Formula & Symmetry & Functional & Result \\
\hline
Ba2CuAu3 & Fmmm & r2SCAN & average Ba Bader charge 1.34 e; average Cu Bader charge -0.18 e; average Au Bader charge -0.83 e \\
CoIn₂Sc & Cmcm & r2SCAN & average Sc Bader charge 1.47 e; average Co Bader charge -0.84 e; average In Bader charge -0.31 e \\
MgS & P63/m & r2SCAN+rVV10 & average Mg Bader charge 1.68 e; average S Bader charge -1.68 e \\
Co₅O₈Sb & C2/c & r2SCAN+U & average Co Bader charge 1.45 e; average Sb Bader charge 3.01 e; average O Bader charge -1.28 e \\
HfMg₃Pd₁₂ & P4/mmm & r2SCAN & average Mg Bader charge 1.62 e; average Hf Bader charge 1.86 e; average Pd Bader charge -0.56 e \\
IrRh₂Sr₂ & Immm & r2SCAN & average Sr Bader charge 1.32 e; average Rh Bader charge -0.80 e; average Ir Bader charge -1.02 e \\
PdZnAl & I4mm & r2SCAN & average Pd Bader charge -1.47 e; average Zn Bader charge -0.10 e; average Al Bader charge 1.57 e \\
GeS₅Sc₇ & Cmcm & r2SCAN & average Sc Bader charge 1.50 e; average Ge Bader charge -2.27 e; average S Bader charge -1.65 e \\